First-principles data

Ba$_{8}$Bi$_{4}$F$_{2}$O (space group I4/mmm, tetragonal), hole transport by HSE06+SOC -> Seebeck coefficient at 600 K (doping 1e+18 per cm³) 318 μV/K, Seebeck coefficient at 600 K (doping 1e+19 per cm³) 248 μV/K, Seebeck coefficient at 600 K (doping 1e+20 per cm³) 90 μV/K